Calculated properties

With DD-PBE0 on HSE06 geometries, we obtain for V_Al–Hf_Al in wurtzite AlN (charge +1, spin 3/2, about Cs symmetry, nucleus: N with 3 Al at 1.89 to 1.94 Å, 3.54 Å from the atom with the most spin) (remark: the ground state is unsure) an isotropic ¹⁴N hyperfine coupling a of 9.47 MHz, an axial ¹⁴N hyperfine coupling b (A∥ = a + 2b) of 12.2 MHz, a quadrupole coupling eQVzz/h of ¹⁴N of 5.21 MHz and a net spin on the atom (in its Voronoi cell) of 0.809 electrons.